Simulation summary

According to RPBE//rev-vdW-DF2, the reaction CC(O)O* → CO2* + C* on Ru(0001) has an activation energy from the adsorbed reactant of 0.49 eV.
At the r²SCAN+rVV10//rev-vdW-DF2 level, dissociation of adsorbed Rh(CH3C(O)CHC(CH2)O) into Rh* and CH3C(O)CHC(CH2)O* on Rh(111) (remark: the same calculation in rev-vdW-DF2 missed its lab check; the slab's lower magnetic state isn't used) shows an activation energy from the adsorbed reactant of 0.68 eV.
At the r²SCAN+rVV10//rev-vdW-DF2 level, the reaction Nb(CO)3* → Nb(CO)2* + CO* on Si-terminated NbSi2(10-12) (remark: the same calculation in rev-vdW-DF2 missed its lab check) shows an activation energy from the adsorbed reactant of 0.31 eV.
According to optB88-vdW//rev-vdW-DF2, the reaction Mo(C6H6)* → Mo* + C6H6* on Mo(110) precovered with 4.5 CN per nm² (in-plane cell area 1.12 nm²) (remark: the same calculation in rev-vdW-DF2 missed its lab check on clean surfaces' barriers; the layer rearranges into a higher form than its reference, and a lower one may exist; only an estimate, as no saddle converged) has an activation energy from the adsorbed reactant of 2.43 eV and a reverse activation barrier from the separately adsorbed products of 1.89 eV.
At the r²SCAN+rVV10//rev-vdW-DF2 level, CH3N* → CH2N* + H* on the Si/Ti-terminated C54-TiSi2(131) surface (lattice parameters a < b < c) (remark: the same calculation in rev-vdW-DF2 missed its lab check) shows an activation energy from the adsorbed reactant of 0.85 eV.
At the RPBE//rev-vdW-DF2 level, the reaction Mo((CH3)3CN)2(N(CH3)2)* → Mo((CH3)3CN)(N(CH3)2)* + (CH3)3CN* on Mo/N-terminated β-Mo2N(001) (remark: the program warned about an electronic state; the barrier may be too low, as DFT didn't follow the whole path) shows an activation energy from the adsorbed reactant of 1.07 eV.
At the r²SCAN+rVV10//rev-vdW-DF2 level, splitting of chemisorbed CH3NCH into adsorbed CH3NC and a hydrogen adatom on Al-terminated RuAl(100) (remark: the same calculation in rev-vdW-DF2 missed its lab check) shows an activation energy from the adsorbed reactant of 1.03 eV.
According to optB88-vdW//rev-vdW-DF2, the surface reaction AlCl2_ads → AlCl_ads + Cl_ads on RhAl(110), Al/Rh termination (remark: the same calculation in rev-vdW-DF2 missed its lab check) has an activation energy from the adsorbed reactant of 0.17 eV.
At the rev-vdW-DF2 level, the elementary step SiH2N(CH3)2* → SiHN(CH3)2* + H* on the Si-terminated (011) surface of IrSi (axes b < a < c) (remark: this method missed its lab check) shows an activation energy from the adsorbed reactant of 0.48 eV.
At the optB88-vdW//rev-vdW-DF2 level, the surface reaction CCHCO_ads → CCHC_ads + O_ads on single-crystal Ir(211) (remark: the same calculation in rev-vdW-DF2 missed its lab check) shows an activation energy from the adsorbed reactant of 1.70 eV.
According to rev-vdW-DF2, the reaction AlH2(hfac)* → AlH(hfac)* + H* on Al-terminated θ-CuAl2(001) (hfac: hexafluoroacetylacetonate) (remark: this method missed its lab check) has an activation energy from the adsorbed reactant of 0.54 eV and a transition-state energy relative to the gas-phase reactant of -2.18 eV.
According to rev-vdW-DF2, the dissociation of adsorbed O2 into 2 O adatoms on Si-terminated tetragonal MoSi2(112) at an initial O coverage of 12.1 nm⁻² (in-plane cell area 1.24 nm²) (remark: this method missed its lab check on clean surfaces' barriers; the surface itself rearranges; it may split as it lands; the layer has a lower arrangement that the search missed; the layer rearranges into a higher form than its reference, and a lower one may exist; may include a further rebuilding of the surface; the path may rise further; only an estimate, as no saddle converged) has an activation energy from the adsorbed reactant of 0.79 eV.